the reaction CH3N(CH3)CH2C(CH2)O* + O* → CH3N(CH2)CH2C(CH2)O* + OH* on Cu(111) by RPBE//rev-vdW-DF2 → E_act vs. separately adsorbed reactants 1.27 eV